Simulation summary

## orthorhombic Al2Ga2Sb2O9 (No. 55)
DFT-r2SCAN results
conduction-band density-of-states effective mass: 0.70 mₑ
effective density of states in the conduction band at room temperature: 1.5e+19 cm⁻³
energy offset of the second conduction band from the first: 0.88 eV
hole mass: 3.3 mₑ
density-of-states mass md* for holes: 4.5 mₑ
effective valence band density of states (300 K): 2.4e+20 cm⁻³

## HfZrGa (Fmmm)
DFT-r2SCAN results
remark: metallic, and in good metals electrons carry most of the heat
K/μ: 1.80
longitudinal sound velocity: 4.68 km/s
vt: 2.64 km/s
mean acoustic wave velocity: 2.94 km/s
θD: 323 K
κph,min: 0.75 W/mK

## orthorhombic HoSeO3Cl (No. 62)
DFT-r2SCAN results
effective mass of electrons along the crystallographic b axis: 1.7 mₑ
effective mass of electrons along the crystallographic a axis: 9.8 mₑ
electron effective mass me* along the c direction: 10 mₑ

## Ni3Pd2AuSe8 (R3m)
DFT-r2SCAN results
remark: metallic, and in good metals electrons carry most of the heat
K/μ: 4.52
longitudinal sound velocity: 4.04 km/s
vt: 1.67 km/s
mean acoustic wave velocity: 1.89 km/s
θD: 208 K
κph,min: 0.56 W/mK

## Sc2Au4ZnGa (R-3m)
DFT-r2SCAN results
modulus of rigidity: 15.5 GPa
Young's modulus E: 44.6 GPa
Poisson ratio: 0.44
crystal density: 12 g/cm³
bulk modulus −V(∂P/∂V): 120 GPa
A^U: 2.0

## MgNi6Ge6 (P6/mmm)
DFT-r2SCAN results
(ρλ)_max (worst transport axis): 19.8 ×10⁻¹⁶ Ω m²

## rhombohedral InScF6 (No. 148)
DFT-HSE06 results
calculated direct gap Eg^dir: 8.37 eV
calculated Eg (with SOC): 8.36 eV

## LiSnAsF6 (P3)
r²SCAN+rVV10 results
As 4p electron count per atom (filled states): 1.3
occupied As 4p band center relative to the valence band maximum: -5.35 eV
F 2p electron count per atom (filled states): 5.6
occupied F 2p band center relative to the valence band maximum: -4.16 eV